Calculated properties

compound	symmetry	experiment	functional	result
orthorhombic barium titanium oxide (BaTiO$_3$)	Amm2	BaTiO3 (tetragonal, P4mm): smallest direct gap 3.05 eV (single crystal, 298 K, from k^2 extrapolation, optical absorption edge)	B3PW91	theoretical smallest direct gap 4.461 eV
monoclinic Sr$_2$ZnO$_2$Cl$_2$	C2/m	-	r2SCAN+D3(BJ)-ATM	hole mass (harmonic mean over directions) 2.339 m_e
Hg3ZnSe2Te2	Pmm2	-	HSE	theoretical smallest direct gap 0.297 eV
orthorhombic ordered Cd$_{0.5}$Zn$_{0.5}$Te	Pmc2$_1$	-	PBE0	theoretical smallest direct gap 2.470 eV